{"compound": "bare monoclinic HfO2 (-111) slab", "system": "band of the Si-O stretch of O bonded to two Hf and Si (mixed with the skeletal bend at Si bonded to three C and O; one mode per cell) at the reacting site after the step SiMe3Cl → SiMe3* + Cl*, supercell cross-section 1.3 nm²", "method": "r²SCAN+rVV10", "remark": "the product may have lower forms", "mean bond length ⟨r⟩ of the stretching bonds [Å]": 1.672, "interatomic force constant along the bond axis, from the Cartesian Hessian [eV/Å²]": 19.0, "relative weight of the specified vibration in the band [%]": 56}
{"compound": "amorphous In-Ga-Zn oxide (In:Ga:Zn = 1:1:2)", "system": "O atom (bonded to 2 In and 2 Zn; 3.68 Å from the defect) at interstitial H (charge -1; as a hydroxyl; nearest metals Zn at 2.2 Å, In at 2.4 Å, Zn at 2.4 Å, Zn at 2.7 Å and Zn at 3.0 Å)", "method": "HSE06 on r²SCAN geometries", "remark": "such values missed their lab check; a learned potential made the glass; it may ionize in a larger cell; metals trap two of the electrons, and in HSE06 such forms are almost never as stable as charge +1", "¹⁷O quadrupole coupling constant (C_Q) [MHz]": -3.89}
{"compound": "(101) surface of α-cristobalite SiO2 with a single-silanol density of 4.9 nm⁻²", "system": "surface O atom (bonded to Si, and to Cu of the adsorbate; 0.4 Å below the adsorbate-free surface's top heavy atom) beside the adsorbed product of the step O-Cu(hfac)* + HCOOH → O-Cu(O2CH)* + Hhfac (earlier: Cu(hfac)2 binds at O-H and loses hfac as Hhfac), adsorbed at an areal density of 0.61/nm²", "method": "r²SCAN+rVV10", "remark": "the product may have lower forms", "O-Si bond distance [Å]": 1.60, "O–Cu(ads) bond length [Å]": 1.85}
{"compound": "the transition state of the gas-phase silylation Cu(dmap)2 + SiH2Cl2 → Cu(SiHCl2)(dmap) + Hdmap", "system": "doublet path, step 2 of 2; Hdmap: 1-dimethylamino-2-propanol, dmap: 1-dimethylamino-2-propoxide", "method": "ωB97X-D3(BJ)", "imag. freq. (abs. value) [1/cm]": 83, "Hirshfeld charge of the first reactant fragment [e]": 0.41, "sum of atomic spin populations over the first reactant": 0.99}
{"compound": "cubic cadmium telluride", "system": "K-on-Cd substitution", "method": "r²SCAN+rVV10", "number of unpaired electrons in the 0 charge state": 1, "number of unpaired electrons in the -1 charge state": 0.0}
{"compound": "SiH2(NHtBu)2 adsorbed on hydroxylated wurtzite ZnO(0001), with 5.6 bridging OH per nm²", "system": "non-dissociative adsorption, θ = 0.69 nm⁻²", "method": "ωB97M-V//r²SCAN+rVV10", "remark": "not checked against measurements; the slab has an unscreened polarization field; a bond of the surface opens", "binding energy to the surface (negative if bound) [eV]": -2.07}
{"compound": "a-InGaZnO4 with 6.9 surface OH sites per nm²", "system": "band of the Si-O stretch of O bonded to Ga and Si (mixed with the Ga-O stretch of O bonded to Ga and Si; one mode per cell) at the reacting site after the step O-H* + SiMe3(NMe2) → O-SiMe3* + HNMe2, supercell cross-section 1.2 nm²", "method": "DFT-PBEsol", "remark": "not checked against measurements; one small patch, and a learned potential made the glass; the product may have lower forms; rough, from few k-points", "integrated IR absorption intensity per cell, summed over both in-plane polarisations [km/mol]": 550}
{"compound": "the reaction IrF4* → IrF3* + F* on Ir(100)", "method": "optB88-vdW//rev-vdW-DF2", "remark": "the same calculation in rev-vdW-DF2 missed its lab check", "Ea from the adsorbed reactant [eV]": 0.35}
{"compound": "the first transition state in the aqueous cleavage of the Si-Si bond of SiHF2-SiH3 (a cluster model of silicon) by acid hydrolysis with H3O⁺", "system": "3 further explicit waters, etchant at 1 mol/L, associative path; at this point: Si-O forms and H transfer", "method": "B3LYP-D4/C-PCM", "Si–Si distance to the leaving group [Å]": 2.353, "unsigned wavenumber of the imaginary mode [1/cm]": 89, "r(Si–O, forming) [Å]": 1.987, "angle θ between the incipient bond and the bond to the leaving group (LG) [°]": 96}
{"compound": "GaAl3P4", "space_group": "P-43m", "system": "Pb on Ga's site, an ordered alloy", "method": "DFT-r2SCAN", "remark": "this charge state isn't settled", "net atomic charge of Pb from Bader analysis, defect charge state +1 [e]": 0.75, "net atomic charge of Pb from Bader analysis, defect charge state -1 [e]": 0.65}
{"compound": "amorphous In-Ga-O with In:Ga = 1:2", "system": "O atom (bonded to 2 Ga; 3.40 Å from the defect) at an O vacancy holding one H (charge -1; as H on metal; the missing O was bonded to 3 Ga; nearest metals Ga at 1.9 Å, Ga at 2.2 Å, Ga at 2.5 Å, Ga at 2.5 Å and Ga at 2.9 Å)", "method": "DFT-r2SCAN", "remark": "not checked against measurements; a learned potential made the glass; metals trap two of the electrons, and in HSE06 such forms are almost never as stable as charge +1; includes a lasting rearrangement of the glass; without the cell's charged background, about 0.2 eV higher per unit of positive charge; with the core hole its sign may differ", "initial-state chemical shift of the O 1s binding energy from its mean in the defect-free film [eV]": -1.07, "initial-state contribution to the O 1s binding energy shift, referenced to the same atom with no defect present [eV]": -0.26}
{"compound": "Si(111), with one OH on each top Si atom", "system": "band of the antisymmetric Mo-O stretch of O bonded to Mo (mixed with the bend of OH bonded to Si; one mode per cell) at the reacting site after the step O-H* + MoO2Cl2 → O-MoO2Cl* + HCl, 1.2 nm² cell", "method": "rev-vdW-DF2", "remark": "an idealized termination; the product may have lower forms", "ω_harm [1/cm]": 920}